{"formula": "Os2NBr8", "sg": "C2/m", "xc": "r²SCAN+rVV10", "electron mass (at 9° from c) [m_e]": 2.4, "electron mass (along b) [m_e]": 3.0, "electron mass (at 9° from the normal to the bc plane) [m_e]": 19}
{"formula": "Zn₃Cu₃Ni₂", "sg": "#189", "xc": "r2SCAN meta-GGA", "field gradient Vzz (Ni) [×10²¹ V/m²]": 0.39, "field gradient's asymmetry (Ni)": 0.00, "quadrupole coupling size (Ni) [MHz]": 1.51, "highest NQR line (Ni) [MHz]": 0.756, "field gradient Vzz (Cu) [×10²¹ V/m²]": 1.60, "field gradient's asymmetry (Cu)": 0.57}
{"formula": "AlCu₂Ba₂F₁₂", "sg": "#2", "xc": "r2SCAN meta-GGA", "electrons per atom (filled shells, Ba 5p)": 6.0, "band centre from the valence band top (filled shells, Ba 5p) [eV]": -10.33, "electrons per atom (filled shells, Cu 3d)": 8.9, "band centre from the valence band top (filled shells, Cu 3d) [eV]": -3.38, "electrons per atom (filled shells, Al 3p)": 0.5, "band centre from the valence band top (filled shells, Al 3p) [eV]": -5.14}
{"formula": "GaIrMg", "sg": "#24", "xc": "r2SCAN meta-GGA", "field gradient Vzz (Mg) [×10²¹ V/m²]": 1.39, "field gradient's asymmetry (Mg)": 0.10, "quadrupole coupling size (Mg) [MHz]": 6.67, "highest NQR line (Mg) [MHz]": 2.00, "field gradient Vzz (Ga) [×10²¹ V/m²]": 11.3, "field gradient's asymmetry (Ga)": 0.80}
{"formula": "YbCmO₄", "sg": "#166", "xc": "r2SCAN meta-GGA", "plasma frequency [eV]": 1.85, "rms Fermi velocity [×10⁵ m/s]": 1.54, "resistivity times mean free path [×10⁻¹⁶ Ω m²]": 24.0, "lowest plasma frequency [eV]": 1.37, "highest plasma frequency [eV]": 2.05, "resistivity times mean free path along best axis [×10⁻¹⁶ Ω m²]": 19.8}
{"formula": "Pt₂SbSe₃", "sg": "#164", "xc": "r2SCAN meta-GGA", "volume [Å³/atom]": 22}
{"formula": "ordered Sr₀.₈Ca₀.₂Au", "sg": "#123", "xc": "r2SCAN meta-GGA", "width of hyperbolic range [eV]": 0.00, "mean interband ε2 from 800 to 2500 nm": 5.2}
{"formula": "Cr₂MgAg₂O₈", "sg": "#38", "xc": "r²SCAN + spin-orbit coupling", "valence spin splitting [meV]": 0.00, "conduction spin splitting [meV]": 0.00}
{"formula": "Ga₂PbSe₂S₂", "sg": "#66", "xc": "r²SCAN+rVV10", "nearest neighbours (Ga–S) [Å]": 2.27, "nearest neighbours (Ga–Se) [Å]": 2.42, "nearest neighbours (Pb–S) [Å]": 3.15}
{"formula": "NpCs₂Br₅Cl", "sg": "#107", "xc": "r²SCAN+U", "mean Bader charge (Cs) [e]": 0.88, "mean Bader charge (Np) [e]": 2.18, "mean Bader charge (Br) [e]": -0.65, "mean Bader charge (Cl) [e]": -0.68}
{"formula": "Al₂Y₄O₉", "sg": "#14", "experiment": "density = 4.497 g/cm³ (ceramic, 99.5% dense, spark plasma sintered at 1800 C, Archimedes)", "xc": "r2SCAN meta-GGA", "shear modulus [GPa]": 73.6, "Young's modulus [GPa]": 186, "Poisson ratio": 0.26, "density [g/cm³]": 4.55, "hydrostatic bulk modulus [GPa]": 129, "universal anisotropy index": 0.05}
{"formula": "NiTiAs₂", "sg": "#62", "xc": "r2SCAN meta-GGA", "unscreened plasma energy of free electrons [eV]": 2.99, "least unscreened plasma energy over polarisations [eV]": 2.36, "lowest plasmon [eV]": 19.98, "sunlight absorbed by an opaque piece [%]": 46, "daylight through a 10 nm film [%]": 25, "width of hyperbolic range [eV]": 0.00}
{"formula": "C₁₁H₉Cl₂N₃O", "sg": "#2", "xc": "r²SCAN+rVV10", "energy above hull [meV/atom]": 343, "cohesive energy [eV/atom]": 4.93, "density [g/cm³]": 1.59}
{"formula": "CrPbRbCl₆", "sg": "#149", "xc": "r²SCAN+U+rVV10", "band centre from the valence band top (filled shells, Cr 3d) [eV]": -2.30, "electrons per atom (filled shells, Cl 3p)": 5.5, "band centre from the valence band top (filled shells, Cl 3p) [eV]": -1.93}
{"formula": "pyrophanite (TiMnO₃)", "xc": "r²SCAN+U", "mean Bader basin volume (Mn) [Å³]": 9.8, "mean Bader basin volume (Ti) [Å³]": 7.0, "mean Bader basin volume (O) [Å³]": 12.6}
{"formula": "(H₃O)(H₂)Cl·2H₂O", "sg": "#9", "xc": "HSE06 hybrid DFT", "calculated band gap [eV]": 7.6}
{"formula": "CuO", "sg": "#87", "xc": "r²SCAN+U", "calculated band gap [eV]": 1.2}
{"formula": "Rh₅ScCa₂B₂", "sg": "#127", "xc": "r2SCAN meta-GGA", "interband ε2 (0.5 eV)": 107, "interband ε2 (0.75 eV)": 40, "interband ε2 (1 eV)": 18, "interband ε2 (1.25 eV)": 16, "interband ε2 (1.5 eV)": 16, "interband ε2 (2 eV)": 17}
{"formula": "FeZr₂Si", "sg": "#38", "xc": "r2SCAN meta-GGA", "electrons per atom (filled shells, Zr 4d)": 3.1, "band centre from the Fermi level (filled shells, Zr 4d) [eV]": -1.90, "electrons per atom (filled shells, Fe 3d)": 6.8, "band centre from the Fermi level (filled shells, Fe 3d) [eV]": -2.17, "electrons per atom (filled shells, Si 3p)": 3.1, "band centre from the Fermi level (filled shells, Si 3p) [eV]": -2.90}
{"formula": "TaK₂RbTe₄", "sg": "#121", "xc": "r²SCAN+rVV10", "distance to the next valence band [eV]": 0.05}
{"formula": "TaK₂CsTe₄", "sg": "#121", "xc": "r²SCAN+rVV10", "electron density of states mass [m_e]": 0.85, "effective density of conduction states at 300 K [per cm³]": 2e+19, "distance to the next conduction band [eV]": 0.03, "hole mass [m_e]": 0.86, "hole density of states mass [m_e]": 0.78, "effective density of valence states at 300 K [per cm³]": 1.7e+19}
{"formula": "MnMg₃Cl₈", "sg": "#166", "xc": "r²SCAN+U+rVV10 shifted to the HSE06 gap", "refractive index at 589 nm (across c)": 1.76, "refractive index at 589 nm (along c)": 1.73}
{"formula": "C₁₇H₁₉ClN₂O", "sg": "#2", "xc": "HSE06 hybrid DFT", "calculated band gap [eV]": 2.5}
{"formula": "Cr₈O₂₁", "sg": "#2", "xc": "r²SCAN+U", "hole mass (along b) [m_e]": 9.7}
{"formula": "Li4CoHfO6", "sg": "C2", "xc": "r²SCAN+U", "sizes of spin moments (with spin-orbit coupling, Co) [μB]": 1.06}
{"formula": "CuLi₂I₄", "sg": "#111", "xc": "r²SCAN+rVV10 shifted to the HSE06 gap", "refractive index at 589 nm (across c)": 1.90, "refractive index at 589 nm (along c)": 2.01}
{"formula": "Zn₆Cu₆Hf", "sg": "#71", "xc": "r2SCAN meta-GGA", "mean Bader basin volume (Hf) [Å³]": 15.1, "mean Bader basin volume (Cu) [Å³]": 12.7, "mean Bader basin volume (Zn) [Å³]": 13.7}
{"formula": "Ni₉Ge₂Si", "sg": "#123", "xc": "r2SCAN meta-GGA", "remark": "metallic, and in good metals electrons carry most of the heat", "bulk over shear modulus": 2.14, "longitudinal sound speed [km/s]": 6.35, "transverse sound speed [km/s]": 3.41, "mean sound speed [km/s]": 3.81, "Debye temperature [K]": 512, "minimum lattice thermal conductivity [W/(m K)]": 1.5}
{"formula": "MgWO₆Te", "sg": "#146", "xc": "r²SCAN+rVV10", "electron density of states mass [m_e]": 0.91, "effective density of conduction states at 300 K [per cm³]": 2.2e+19, "distance to the next conduction band [eV]": 0.58, "hole mass [m_e]": 3.6, "hole density of states mass [m_e]": 10, "effective density of valence states at 300 K [per cm³]": 8.1e+20}
{"formula": "Ta₃ZrSi₂", "sg": "#42", "xc": "r2SCAN meta-GGA", "remark": "metallic, and in good metals electrons carry most of the heat", "electronic thermal conductivity by Wiedemann Franz at 300 K [W/(m K)]": 22, "bulk over shear modulus": 1.58, "longitudinal sound speed [km/s]": 5.68, "transverse sound speed [km/s]": 3.33, "mean sound speed [km/s]": 3.69, "Debye temperature [K]": 429, "minimum lattice thermal conductivity [W/(m K)]": 1.0}
{"formula": "ordered Rb₀.₅Li₀.₅Te₀.₅S₁.₅", "sg": "#63", "xc": "r²SCAN+rVV10", "energy above hull [meV/atom]": 55, "cohesive energy [eV/atom]": 3.15, "density [g/cm³]": 3.63, "formation energy with spin-orbit coupling [eV/atom]": -0.783}
{"formula": "BiGaSr", "sg": "#62", "xc": "r²SCAN+rVV10", "electrons per atom (filled shells, Ga 4s)": 1.3, "band centre from the Fermi level (filled shells, Ga 4s) [eV]": -6.33, "electrons per atom (filled shells, Ga 4p)": 2.1, "electrons per atom (filled shells, Bi 6s)": 1.7, "band centre from the Fermi level (filled shells, Bi 6s) [eV]": -10.92, "electrons per atom (filled shells, Bi 6p)": 4.2}